DFT results

1. gas-phase dissociative electron attachment e⁻ + c-C5F8 → C5F7⁻ (SMILES F[C]1C(F)=C(F)C(F)(F)C1(F)F) + F, parent molecule: octafluorocyclopentene: PBE0-D3(BJ)//ωB97X-D3(BJ) (remark: not checked against measurements) thermodynamic threshold (T = 0 K) 2.17 eV
2. unsupported (110) nanosheet comprising 2 cationic layers of t-ZrO2 (P42/nmc), indexed on a 3.6 × 3.6 × 5.2 Å cell, in-plane lattice relaxed, with areas as cut, bare, held to its symmetry: LDA on r²SCAN+rVV10 geometries (remark: not checked against measurements; the film left that phase as it relaxed, and what it became depends on the search) slab energy in excess of the bulk crystal divided by the total area of both surfaces 2.144 J/m2, ΔE vs. bulk monoclinic (P21/c) 1825.1 meV per cation, magnitude of the vacuum-level step across the film 0.00 eV